We ran DD-RSH-CAM on Ir on Sr's site in Aurivillius-phase SrBi2Ta2O9 in Cmc21 (remark: a further charge may be stable) and found that its upper limit of the stable charge-state range is 3 e and its lowest charge state that is stable is -1 e. When a gadolinium-on-carbon substitution in silicon carbodiimide nitride (Si2CN4) in #41 is calculated with DD-RSH-CAM (remark: a further charge may be stable; this method missed its lab check), the upper limit of the stable charge-state range is 3 e and the lowest charge state that is stable is -1 e. When the gold interstitial in zincblende boron monophosphide in #216 is calculated with r2SCAN with HSE06 band edges (remark: a lower state may be missing), the upper limit of the stable charge-state range is 1 e and the lowest charge state that is stable is -1 e. We ran DD-RSH-CAM on an aluminum-on-germanium substitution in ordered GeSe0.25S0.75 in #2 (chemically ordered alloy, 2i site, 3 S neighbors, mean bond length 2.44 Å) (remark: this method missed its lab check) and found that its upper limit of the stable charge-state range is 1 e and its lowest charge state that is stable is -1 e. When a chromium-on-aluminum substitution in YAG (yttrium aluminium garnet) (substitutional site 16a, coordination number 6 with O ligands, mean bond length at the site 1.92 Å) is calculated with DD-RSH-CAM (remark: the carriers may be the host's own; a charge may not be stable; this method missed its lab check), the upper limit of the stable charge-state range is 3 e and the lowest charge state that is stable is -1 e. When the ruthenium interstitial in C-type lanthanum sesquioxide is calculated with r2SCAN with HSE06 band edges (remark: a lower state may be missing; a further charge may be stable), the upper limit of the stable charge-state range is 5 e and the lowest charge state that is stable is 0.00 e. We ran DD-RSH-CAM on Pt on Al's site in zinc-blende AlP in F-43m (remark: a charge may not be stable) and found that its upper limit of the stable charge-state range is 2 e and its lowest charge state that is stable is -2 e. When the tantalum interstitial in normal spinel magnesium aluminium oxide is calculated with r2SCAN with HSE06 band edges (remark: a lower state may be missing), the upper limit of the stable charge-state range is 5 e and the lowest charge state that is stable is -1 e. We ran r2SCAN with HSE06 band edges on interstitial W in InAl3P4 in P-43m (an ordered alloy) (remark: a lower state may be missing; a charge may not be stable) and found that its upper limit of the stable charge-state range is 3 e. When the ruthenium interstitial in ordered AlSb0.75As0.25 in #215 (ordered phase of the alloy) is calculated with hybrid DFT (HSE06) (remark: a lower state may be missing; a charge may not be stable; this method missed its lab check), the upper limit of the stable charge-state range is 2 e. When a lead-on-aluminum substitution in ordered Ga0.125Al0.875N in #8 (ordered-alloy cell, site 2a, N coordination number 4, mean interatomic distance to these N atoms 1.90 Å) is calculated with r2SCAN with HSE06 band edges (remark: this method missed its lab check), the upper limit of the stable charge-state range is 1 e and the lowest charge state that is stable is -1 e. When a vanadium-on-aluminum substitution in ordered In0.5Al0.5P in #115 is calculated with DD-RSH-CAM (remark: this method missed its lab check), the upper limit of the stable charge-state range is 0.00 e and the lowest charge state that is stable is -1 e. When As on Mg's site in MgZn7Se8 in F-43m (an ordered alloy) is calculated with DD-RSH-CAM (remark: a charge may not be stable), the upper limit of the stable charge-state range is 3 e. When interstitial B in Ga7AlAs8 in F-43m (an ordered alloy) is calculated with r2SCAN with HSE06 band edges (remark: a lower state may be missing; a further charge may be stable), the upper limit of the stable charge-state range is 1 e and the lowest charge state that is stable is -1 e. We ran DD-RSH-CAM on a hafnium-on-antimony substitution in BiSbTe3 in #10 (ordered phase of the alloy) (remark: a further charge may be stable; this method missed its lab check) and found that its upper limit of the stable charge-state range is 1 e and its lowest charge state that is stable is 0.00 e. We ran r2SCAN with HSE06 band edges on Er on Ca's site in CaF2 in Fm-3m (remark: a further charge may be stable; this method missed its lab check) and found that its upper limit of the stable charge-state range is 1 e and its lowest charge state that is stable is 0.00 e. When an antimony-on-magnesium substitution in ordered Mg0.25Zn0.75Se in #215 (ordered phase of the alloy) is calculated with hybrid DFT (HSE06) (remark: a charge may not be stable), the upper limit of the stable charge-state range is 3 e and the lowest charge state that is stable is -1 e. We ran hybrid DFT (HSE06) on Ru on Mg's site in Mg3CdTe4 in P-43m (an ordered alloy) and found that its upper limit of the stable charge-state range is 2 e and its lowest charge state that is stable is -1 e. When a platinum-on-molybdenum substitution in 2H-molybdenum(IV) selenide is calculated with hybrid DFT (HSE06), the upper limit of the stable charge-state range is 1 e. We ran hybrid DFT (HSE06) on the platinum interstitial in zincblende zinc monosulfide (remark: a lower state may be missing; a further charge may be stable; this method missed its lab check) and found that its upper limit of the stable charge-state range is 2 e and its lowest charge state that is stable is 0.00 e. We ran r2SCAN with HSE06 band edges on an erbium-on-magnesium substitution in ordered Mg0.5Zn0.5O in #26 (ordered phase of the alloy) (remark: a further charge may be stable; this method missed its lab check) and found that its upper limit of the stable charge-state range is 1 e and its lowest charge state that is stable is 0.00 e. When a cadmium-on-boron substitution in cubic boron monoarsenide is calculated with hybrid DFT (HSE06) (remark: a charge may not be stable; not checked against measurements), the upper limit of the stable charge-state range is 1 e. When an iodine-on-antimony substitution in ordered AlSb0.5As0.5 in #115 (ordered phase of the alloy) is calculated with DD-RSH-CAM (remark: a further charge may be stable), the upper limit of the stable charge-state range is 2 e and the lowest charge state that is stable is 0.00 e. We ran hybrid DFT (HSE06) on the palladium interstitial in ordered Hf0.5Zr0.5O2 in #65 (remark: a further charge may be stable; a lower state may be missing; this method missed its lab check) and found that its upper limit of the stable charge-state range is 4 e and its lowest charge state that is stable is -2 e.